Calculated properties

Compound, Symmetry, Functional, Remark, Result
Ag2PbGeS4, Ama2, r²SCAN, -, average volume per atom 22.8 Å3/atom
BiSbTe3 (10-17), "R-3m, no. 166", r²SCAN+rVV10, -, γ_surf 0.40 J m⁻²
hafnium lead carbide MAX phase, -, r²SCAN+rVV10, -, net magnetic moment μ 0.00 μ_B/atom
BaZnGeSe4, "Ama2, no. 40", r²SCAN, -, high-frequency dielectric constant ε_∞ (r2SCAN) 5.50
CdAlAsSe, "R3m, no. 160", r²SCAN+rVV10, -, formation energy from the elements -0.66 eV/atom
MgCrVO4, "Imma, no. 74", "r²SCAN+U, with HSE06's ε∞", -, highest Γ-point phonon frequency including LO–TO splitting 742 1/cm; maximum refractive index n over all polarization directions 2.05
Sc4O5 (001), "I4/m, no. 87", r²SCAN, -, work function Φ 1.73 eV
GdNi3 (01-15), "R-3m, no. 166", r²SCAN, perhaps lowered by a distortion, γ_surf 1.67 J m⁻²
Mg2Nb2O7, "C2/m, no. 12", G0W0 from r²SCAN (with r²SCAN's spin-orbit coupling added), -, "theoretical min. direct gap (G0W0, incl. SOC) 6.07 eV; theoretical energy of the minimum direct gap above E_g in G₀W₀ with SO coupling 0.19 eV"
Zr3Sn7O20, "Cmmm, no. 65", r²SCAN, -, formation energy from the elements -2.39 eV/atom
PbTi2O6, "Pbcn, no. 60", r²SCAN, -, average volume per atom 11.2 Å3/atom
Ba4AlNbO8 (010), "Cmmm, no. 65", r²SCAN, -, γ_surf 0.45 J m⁻²